Computed values

| Formula | Functional | E(triplet) − E(ground state) [eV] |
|---|---|---|
| hBN with C on B(-1,0) B(-1,1) B(0,0) B(0,1) N(-1,-1) N(-1,0) N(0,-1) N(0,0) | ΔSCF with r²SCAN | 1.53 |